Calculated properties

| compound | symmetry | case | functional | surface energy per unit area [J m-2] |
|---|---|---|---|---|
| AgCd₂InSe₄ | I-42m | (102) surface plane | r²SCAN+rVV10 | 0.49 |
| In₂GeSe | I-42d | (102) surface plane | r²SCAN+rVV10 | 0.64 |
| TiV₂Cr | Immm | (100) surface plane | DFT-r2SCAN | 2.14 |
| NdBr2Cl | Pm | (10-2) surface | r²SCAN+rVV10 | 0.26 |
| Co5B2P | I4/mcm | (102) surface | DFT-r2SCAN | 1.96 |
| rock-salt MgS | Fm-3m | (100) surface plane | DFT-r2SCAN | 0.49 |
| Mg₃MnRh₄ | Im-3m | (111) surface plane | DFT-r2SCAN | 2.10 |
| KSr₈ | I4/mmm | (301) surface plane | DFT-r2SCAN | 0.30 |